DFT results

Formula	Case	Functional	Remark	Result
a-HfO$_{2}$ with an OH site density of 6.7 sites/nm²	reaction O-H* + HfCp2Me2 → O-Hf(C5H5)2Me* + CH4 (HfCp2Me2 = bis(cyclopentadienyl)dimethylhafnium) at a full inhibitor layer of bis(dimethylamino)dimethylsilane (bound by SiMe2(NMe2)2 + H* → SiC4H12N* + C2H7N; 1.7 per nm²), less one molecule per cell,, 1.19 nm² cell	r2SCAN+rVV10	one patch of a glass that a learned potential made	Bader partial charge on the reacting O atom in the transition-state structure -1.32 e; Bader partial charge on the reacting H atom in the transition-state structure 0.41 e; Bader partial charge on the reacting Hf atom in the transition-state structure 2.20 e; Bader partial charge on the reacting C atom in the transition-state structure -0.46 e
a-Al$_{2}$O$_{3}$ with an OH site density of 7.2 sites/nm²	reaction O-H* + WCl5 → O-WCl4* + HCl at a full inhibitor layer of acetic acid (bound by AcOH + OH* → C2H3O2* + H2O; 5.4 per nm²), 1.11 nm² cell	r2SCAN+rVV10	a surface atom is drawn up, over an unknown barrier; an unconfirmed saddle; one patch of a glass that a learned potential made; other bonds change too; the reference layer relaxed to a lower form; the slab has a lower form	Bader partial charge on the reacting O atom in the transition-state structure -1.21 e; Bader partial charge on the reacting H atom in the transition-state structure 0.49 e; Bader partial charge on the reacting W atom in the transition-state structure 2.39 e; Bader partial charge on the reacting Cl atom in the transition-state structure -0.51 e
dried a-SiO$_{2}$ substrate with strained Si exposed at the surface and free OH at 1.4 groups/nm²	reaction Hf(NMe2)4 → HfC4H12N2* + C2H6N* + C2H6N* (Hf(NMe2)4 = tetrakis(dimethylamido)hafnium) at a full inhibitor layer of butanethiol (bound by BuSH → C4H9S* + H*; 0.7 per nm²), 1.45 nm² cell	r2SCAN+rVV10	an unconfirmed saddle; one patch of a glass that a learned potential made; the slab has a lower form	Bader partial charge on the reacting O atom in the transition-state structure -1.62 e; Bader partial charge on the reacting Hf atom in the transition-state structure 2.48 e